Computed values

Within r²SCAN+rVV10, Ta₂O₅-Y₂O₃-HfO₂ glass (molar ratio 52.3:27.9:19.8) (remark: a learned potential made the glass) is found to have a mean Born charge (Hf) of 5.21 e, a mean Born charge (O) of -2.44 e, a mean Born charge (Ta) of 5.85 e and a mean Born charge (Y) of 4.05 e.

Within r²SCAN+rVV10, amorphous Sn29In28Zr25Ga18 oxide (remark: a learned potential made the glass) is found to have a harmonic heat capacity (500 K) of 0.475 J/(g K) and a harmonic heat capacity (600 K) of 0.491 J/(g K).

non-crystalline Fe₆₁Ta₂₀Cr₁₉ was studied in r2SCAN (remark: a learned potential made the glass; some cells are partly ordered), where its harmonic heat capacity (100 K) equals 0.182 J/(g K), its harmonic heat capacity (150 K) equals 0.238 J/(g K), its harmonic heat capacity (200 K) equals 0.266 J/(g K), its harmonic heat capacity (250 K) equals 0.281 J/(g K), its harmonic heat capacity (300 K) equals 0.289 J/(g K) and its harmonic heat capacity (400 K) equals 0.299 J/(g K).

Within HSE06, interstitial Ti in amorphous AlN (remark: this method missed its lab check in oxides; a learned potential made the glass) is found to have a standard deviation over sites of the vertical level above valence band (charge +3 to +2) of 0.39 eV, a standard deviation over sites of the vertical level above valence band (charge +2 to +3) of 0.48 eV, a standard deviation over sites of the vertical level above valence band (charge +1 to +2) of 0.42 eV and a standard deviation over sites of the vertical level above valence band (charge 0 to +1) of 0.19 eV.

Within r²SCAN+rVV10, SnO₂-Ga₂O₃-WO₃ glass (molar ratio 71:18.3:10.7) (remark: a learned potential made the glass; this method failed its lab check; its conductivities tend to be low) is found to have a Allen-Feldman thermal conductivity at 300 K of 0.795 W/(m K) and a thermal diffusivity at 300 K of 0.322 mm²/s.

Within r²SCAN+rVV10, GeO₂-TeO₂ glass (molar ratio 46:54) (remark: a learned potential made the glass; this method failed its lab check; its conductivities tend to be low) is found to have a Allen-Feldman thermal conductivity (100 K) of 0.301 W/(m K), a Allen-Feldman thermal conductivity (150 K) of 0.383 W/(m K), a Allen-Feldman thermal conductivity (200 K) of 0.438 W/(m K), a Allen-Feldman thermal conductivity (250 K) of 0.478 W/(m K), a Allen-Feldman thermal conductivity (400 K) of 0.546 W/(m K) and a Allen-Feldman thermal conductivity (500 K) of 0.569 W/(m K).

Si₀.₇₆La₀.₁₈Al₀.₀₆O₀.₆N₀.₈₆ glass was studied in r²SCAN+rVV10 (remark: a learned potential made the glass), where its harmonic heat capacity (500 K) equals 0.705 J/(g K) and its harmonic heat capacity (600 K) equals 0.749 J/(g K).

Within r²SCAN+rVV10, amorphous Ge25Te75 (remark: a learned potential made the glass; this method failed its lab check; its conductivities tend to be low) is found to have a Allen-Feldman thermal conductivity at 300 K of 0.128 W/(m K) and a thermal diffusivity at 300 K of 0.110 mm²/s.